Simulation summary

| Formula | System | Method | Remark | log10 of that cell's dilute-gas permeability in mol/(m s Pa) at 25 °C |
|---|---|---|---|---|
| borophosphosilicate glass (Si₂₈B₆P₄O₇₅, B:P:Si = 3:2:14) | one NH3 molecule, at one cell's bottleneck, in a ring of 8 Si, 3 B, 1 P and 12 O atoms, centred 2.08 Å from the nearest atom of the undisturbed glass, closest contact H to O 1.91 Å | transition-state theory on r2SCAN+rVV10 | not checked against measurements; the glass is a bond-switching model; may hold only below about 10^-1 Pa; a lower path may be missing; uncertain by an order of magnitude or more; a real film may be far more permeable | -27.0 |